Computed values

When SrGeF6 in R-3 is calculated with PET-MAD-S 1.6 (machine-learned potential), the E_f is -3.33 eV atom⁻¹.
When LiLa2CuO2S2 in P-4m2 (under biaxial strain of +1.6% in the (100) plane) is calculated with r2SCAN+D4, the strain energy per atom is 4.384 meV per atom and the mean biaxial stress (tension positive) is 2.533 GPa.
When SrMgAsCl in R3m is calculated with HSE06, the calculated band-gap energy is 2.31 eV.
We ran PBEsol on Y4TeSe3F4 in Cm (remark: doubtful) and found that its static ε_r is 18.3.